First-principles data

monoclinic ZrO2 in P21/c, no. 14, tin at the zirconium position, total magnetic moment 1 μB for q = -1 and 0 μB for q = -2 by HISS (remark: one charge is never the lowest (negative U); such barriers missed their lab check, and real ones can be far lower) -> Marcus barrier for conduction-band electron capture by the -1 charge state 0.00 eV
2H-AlN, manganese at the aluminum position, total magnetic moment 4 μB for q = 0 and 5 μB for q = -1 by DD-r²SCAN (remark: such barriers missed their lab check, and real ones can be far lower) -> hole capture barrier from Marcus theory (initial charge state -1) 0.89 eV
diamond cubic Si, germanium at a substitutional site neighboring zinc at a substitutional site, total magnetic moment 2 μB for q = 0 and 1 μB for q = -1 by DFT-r2SCAN (remark: the spin is unsure; the carrier changes its orbital on the way; depends on the cell's size; such barriers missed their lab check, and real ones can be far lower) -> Marcus barrier for conduction-band electron capture by the 0 charge state 1.54 eV, hole capture barrier from Marcus theory (initial charge state -1) 0.15 eV
4H-SiC, phosphorus at the carbon position neighboring the carbon self-interstitial, cubic-like C lattice site (k), N↑ − N↓ = 0 at charge +3 and 1 at charge +2 (moments in μB), local-minimum but not lowest-energy structure at charge +3 by HISS (remark: it has rearranged away from the named sites; the pair isn't bound at some charges; the carrier changes its orbital on the way; one vibration describes it poorly; such barriers missed their lab check, and real ones can be far lower) -> Marcus barrier for conduction-band electron capture by the +3 charge state 1.32 eV, Eb,p (classical, CC diagram, q = +2 before capture) 0.08 eV, hole capture barrier from Marcus theory (initial charge state +2) 0.02 eV
wurtzite GaN in P63mc, no. 186, scandium at the gallium position neighboring fluorine at an interstitial site, total magnetic moment 1 μB for q = 0 and 0 μB for q = -1 by DD-r²SCAN (remark: one charge is never the lowest (negative U); from an extrapolated curve; such barriers missed their lab check, and real ones can be far lower) -> Marcus barrier for conduction-band electron capture by the 0 charge state 0.29 eV, Eb,p (classical, CC diagram, q = -1 before capture) 0.05 eV, hole capture barrier from Marcus theory (initial charge state -1) 0.10 eV